We ran PBEsol on HSE06 geometries on osmium replacing zirconium (Os_{Zr}) in baddeleyite (ZrO₂) (charge -3, spin 1/2, about C1 symmetry, nucleus: Zr with 7 O at 2.06 to 2.22 Å, 3.55 Å from the atom with the most spin) (remark: not checked against measurements; this charge is never the stable one) and found that its ⁹¹Zr nuclear quadrupole coupling constant (NQCC) is -17.8 MHz.
When an aluminum–tungsten defect pair (Al_{Hf}–W_{Hf}) in HfZrO₄ (space group Pc, monoclinic) (polar orthorhombic phase, Hf and Zr in alternate (001) planes, charge 0, spin 1/2, about C1 symmetry, nucleus: Zr with 7 O at 2.06 to 2.27 Å, 3.39 Å from the atom with the most spin) is calculated with r²SCAN on HSE06 geometries (remark: not checked against measurements), the ⁹¹Zr nuclear quadrupole coupling constant (NQCC) is 35.2 MHz.